First-principles data

Ga6AlSn (P4/mmm), neutral Ga vacancy (V_Ga) (next to 4 Al and 8 Ga), 32-atom supercell by LDA (remark: doubtful) → density of states within about 0.4 eV of the Fermi level 0.480 states/eV per atom
ordered Hg0.25Zn0.75O (Pmn21), Se incorporated on the O sublattice (Se_O) (site 2 of 3), 1-in-16 replacement by HSE06 → calculated gap between filled and empty levels 1.087 eV
Nb4NiInC2 (P-6m2), (11-20) slab, 7.8 Å thick film by PBEsol → work function 3.7 eV
LaAt3, Br substituting for At (2-fold site) in a sheet, 1 in 24 by PBEsol → substitution energy -0.9 eV
kesterite Cu2ZnSnSe4 (I-4), Cr substituting for Sn, 20% Cr by r2SCAN+rVV10 → calculated gap between filled and empty levels 0.139 eV
Hf3ZrBi2As2 (P3m1) by PBEsol → lowest optical phonon at the zone centre (negative if imaginary) 68.55 cm⁻¹
CaSnN2 (R-3m), neutral Ca-on-Sn antisite, 28-atom cell by r2SCAN+D3(BJ) → net spin moment of the cell 1.931 μB, largest spin moment on one atom 0.166 μB
Ti4RuNi3Si4 (Pm), neutral Ru-on-Ti antisite (Ru_Ti) (site 1 of 4), relative to the pure elements, supercell of 24 atoms by PET-OMAD-S (machine-learned potential) → formation energy 1.1 eV
YZrIr (P31m), neutral Ir self-interstitial (Ir_i), 27-atom supercell by PBEsol → density of states within about 0.4 eV of the Fermi level 0.916 states/eV per atom
MgNb2S4 (Pnnm), (100) slab, 11.5 Å thick film by HSE06 (remark: doubtful: the run may have ended in a false, metastable or unconverged electronic or spin state) → calculated band gap 0.3 eV
RbAuS2 (P4/mbm) by mTASK → electron effective mass 0.81 electron masses
Sc3CoIn (P63/mmc), (10-10) slab, 11.8 Å thick film by PBEsol → work function 3.4 eV